DFT results

With r2SCAN meta-GGA, we obtain for the 90° Shockley partial on (0001) in hexagonal zinc(II) oxide in P63mc, hexagonal (Burgers vector 1/3⟨1-100⟩, line along ⟨11-20⟩, glide plane (0001), lowest core structure found, dipole array with cores 15 Å apart) (remark: not checked against measurements) a minimum Voronoi atomic volume deviation from the bulk value in the O dislocation core of -4.5 % and a most positive relative deviation of an atom's Voronoi cell volume from its bulk value at the O core of 10.8 %.

With r2SCAN meta-GGA, we obtain for the 90° partial dislocation of Shockley type in cubic boron arsenide in F-43m, cubic (Burgers vector 1/6⟨112⟩, line along ⟨110⟩, glide plane (111), core structure: glide set, with the single-period reconstruction, dipole array with cores 16 Å apart) (remark: not checked against measurements) a minimum Voronoi atomic volume deviation from the bulk value in the As dislocation core of -5.9 % and a most positive relative deviation of an atom's Voronoi cell volume from its bulk value at the As core of 12.1 %.

With r2SCAN meta-GGA, we obtain for the Frank partial of vacancy type in Ge in Fd-3m (Burgers vector 1/3⟨111⟩, line along ⟨110⟩, fault plane (111), core structure: 5/7 ring, with every atom fourfold, dipole array with cores 17 Å apart) (remark: not checked against measurements) a minimum relative change in atomic Voronoi volume at the dislocation core, relative to bulk of -9.8 % and a maximum change in atomic Voronoi volume relative to bulk at the dislocation core of 10.9 %.

Calculations on the interstitial-type Frank partial dislocation in cubic boron phosphide in F-43m, cubic (Burgers vector 1/3⟨111⟩, line along ⟨110⟩, fault plane (111), core structure: 5/7 ring, with every atom fourfold, dipole array with cores 16 Å apart) with r2SCAN meta-GGA (remark: not checked against measurements) yield a minimum Voronoi atomic volume deviation from the bulk value in the P dislocation core of -13.3 % and a most positive relative deviation of an atom's Voronoi cell volume from its bulk value at the P core of 17.9 %.

With r2SCAN meta-GGA, we obtain for the 90° Shockley partial on (0001) in hexagonal indium(III) nitride in P63mc, hexagonal (Burgers vector 1/3⟨1-100⟩, line along ⟨11-20⟩, glide plane (0001), core structure: glide set, with the double-period reconstruction, dipole array with cores 17 Å apart) (remark: not checked against measurements) a minimum Voronoi atomic volume deviation from the bulk value in the N dislocation core of -14.1 % and a most positive relative deviation of an atom's Voronoi cell volume from its bulk value at the N core of 7.4 %.

With DFT (PBEsol), we obtain for the pure edge ⟨100⟩ dislocation in cubic tungsten in Im-3m, cubic (Burgers vector ⟨100⟩, line along ⟨011⟩, glide plane (011), dipole array with cores 20 Å apart) (remark: not checked against measurements) a minimum relative change in atomic Voronoi volume at the dislocation core, relative to bulk of -5.7 % and a maximum change in atomic Voronoi volume relative to bulk at the dislocation core of 24.5 %.

With r2SCAN meta-GGA, we obtain for the 90° Shockley partial in GaAs in F-43m (Burgers vector 1/6⟨112⟩, line along ⟨110⟩, glide plane (111), core structure: glide set, with the single-period reconstruction, dipole array with cores 20 Å apart) (remark: not checked against measurements) a minimum Voronoi atomic volume deviation from the bulk value in the Ga dislocation core of -5.5 % and a most positive relative deviation of an atom's Voronoi cell volume from its bulk value at the Ga core of 6.9 %.